According to rev-vdW-DF2//r²SCAN+rVV10, the reaction C (adatom) + Ge (top layer) → C (top layer) + Ge (adatom) (incorporation of an adatom) on clean Si(001)-2×1, with its top layer of Ge (2.36 nm² cell) (remark: not checked against measurements; includes a rearrangement of the surface) has an incorporation energy (negative if favourable) of -1.42 eV.
At the rev-vdW-DF2//r²SCAN+rVV10 level, the reaction Bi (adatom) + Si (top layer) → Bi (top layer) + Si (adatom) (incorporation of an adatom) on clean silicon (001) 2×1 surface under an equibiaxial in-plane strain of +1.5% (surface cell area 2.44 nm²) (remark: not checked against measurements; includes a change in the dimers' buckling and spins; includes a rearrangement of the surface) shows an incorporation energy (negative if favourable) of 0.00 eV.
According to HSE06-D3(BJ)//r²SCAN+rVV10, the reaction P (adatom) + Si (top layer) → P (top layer) + Si (adatom) (incorporation of an adatom) on clean silicon (001) 2×1 surface under an equibiaxial in-plane strain of −1.5% (surface cell area 2.29 nm²) (remark: not checked against measurements) has an incorporation energy (negative if favourable) of -0.42 eV.
At the RPBE//r²SCAN+rVV10 level, the reaction Al (adatom) + Ge (top layer) → Al (top layer) + Ge (adatom) (incorporation of an adatom) on bare Ge(001)-2×1 surface (surface cell area 2.56 nm²) (remark: not checked against measurements) shows an incorporation energy (negative if favourable) of -0.17 eV.
According to rev-vdW-DF2//r²SCAN+rVV10, the reaction Sc (adatom) + In (top layer) → Sc (top layer) + In (adatom) (incorporation of an adatom) on bare InN(112̄0) (surface cell area 1.40 nm²) (remark: not checked against measurements) has an incorporation energy (negative if favourable) of -3.42 eV.
According to rev-vdW-DF2//r²SCAN+rVV10, the reaction Pb (adatom) + Ge (top layer) → Pb (top layer) + Ge (adatom) (incorporation of an adatom) on bare Ge(001)-2×1 surface (surface cell area 2.56 nm²) (remark: not checked against measurements) has an incorporation energy (negative if favourable) of 0.19 eV.
According to HSE06-D3(BJ)//r²SCAN+rVV10, the reaction S (adatom) + Si (top layer) → S (top layer) + Si (adatom) (incorporation of an adatom) on bare Si(001)-2×1 surface (surface cell area 2.36 nm²) (remark: not checked against measurements) has an incorporation energy (negative if favourable) of 0.63 eV.
According to r²SCAN+rVV10, the reaction Al (adatom) + Ge (top layer) → Al (top layer) + Ge (adatom) (incorporation of an adatom) on otherwise bare Si(001)-2×1 surface with a full top layer of Ge atoms (surface cell area 2.36 nm²) (remark: not checked against measurements; includes a rearrangement of the surface) has an incorporation energy (negative if favourable) of 0.06 eV.
At the RPBE//r²SCAN+rVV10 level, the reaction Si (adatom) + Ga (top layer) → Si (top layer) + Ga (adatom) (incorporation of an adatom) on clean GaP(110) (1.25 nm² cell) (remark: not checked against measurements) shows an incorporation energy (negative if favourable) of -1.12 eV.
According to RPBE//r²SCAN+rVV10, the reaction Ga (adatom) + Si (top layer) → Ga (top layer) + Si (adatom) (incorporation of an adatom) on clean Si(001)-2×1, strained by −1.5% in its plane (2.29 nm² cell) (remark: not checked against measurements) has an incorporation energy (negative if favourable) of 0.37 eV.
According to r²SCAN+rVV10, the reaction Ge (adatom) + Al (top layer) → Ge (top layer) + Al (adatom) (incorporation of an adatom) on clean AlN(10-10) (1.23 nm² cell) (remark: not checked against measurements) has an incorporation energy (negative if favourable) of 1.31 eV.
According to RPBE//r²SCAN+rVV10, the reaction In (adatom) + Ga (top layer) → In (top layer) + Ga (adatom) (incorporation of an adatom) on clean GaN(11-20) (1.14 nm² cell) (remark: not checked against measurements; includes a rearrangement of the surface) has an incorporation energy (negative if favourable) of 1.05 eV.
At the HSE06-D3(BJ)//r²SCAN+rVV10 level, the reaction Ge (adatom) + Si (top layer) → Ge (top layer) + Si (adatom) (incorporation of an adatom) on clean silicon (001) 2×1 surface under an equibiaxial in-plane strain of +3.0% (surface cell area 2.51 nm²) (remark: not checked against measurements; includes a change in the dimers' buckling and spins) shows an incorporation energy (negative if favourable) of 0.17 eV.
According to r²SCAN+rVV10, the reaction Sn (adatom) + As (top layer) → Sn (top layer) + As (adatom) (incorporation of an adatom) on otherwise bare Si(001)-2×1 surface with a full top layer of As atoms (surface cell area 2.36 nm²) (remark: not checked against measurements) has an incorporation energy (negative if favourable) of 0.98 eV.
At the r²SCAN+rVV10 level, the reaction Zn (adatom) + Al (top layer) → Zn (top layer) + Al (adatom) (incorporation of an adatom) on bare AlN(112̄0) (surface cell area 1.07 nm²) (remark: not checked against measurements) shows an incorporation energy (negative if favourable) of 1.93 eV.
At the HSE06-D3(BJ)//r²SCAN+rVV10 level, the reaction Si (adatom) + As (top layer) → Si (top layer) + As (adatom) (incorporation of an adatom) on otherwise bare Si(001)-2×1 surface with a full top layer of As atoms (surface cell area 2.36 nm²) (remark: not checked against measurements) shows an incorporation energy (negative if favourable) of 0.09 eV.
At the HSE06-D3(BJ)//r²SCAN+rVV10 level, the reaction Te (adatom) + Ge (top layer) → Te (top layer) + Ge (adatom) (incorporation of an adatom) on clean Ge(001)-2×1 (2.56 nm² cell) (remark: not checked against measurements) shows an incorporation energy (negative if favourable) of -0.14 eV.
At the rev-vdW-DF2//r²SCAN+rVV10 level, the reaction Mg (adatom) + Ga (top layer) → Mg (top layer) + Ga (adatom) (incorporation of an adatom) on bare GaN(101̄0) (surface cell area 1.32 nm²) (remark: not checked against measurements) shows an incorporation energy (negative if favourable) of -0.99 eV.